{"compound": "EtSH adsorbed on Si(100)-(2×1), with one H on each dimer atom", "system": "coverage 0.85 × 10¹⁴ cm⁻², molecular state", "method": "r²SCAN+rVV10", "net Bader charge of the adsorbate [e]": 0.00, "adsorption-induced vacuum level shift [eV]": -0.34}
{"compound": "SiH2(NEt2)2 adsorbed on TiN(111), with a full layer of O in the places of the next N, and H on one O in three", "system": "coverage 0.62 × 10¹⁴ cm⁻², molecular state", "method": "r²SCAN+rVV10", "remark": "an idealized termination; at best metastable, as a reacted form is lower in r2SCAN+rVV10", "net Bader charge of the adsorbate [e]": 0.11, "work function shift upon adsorption [eV]": -0.32}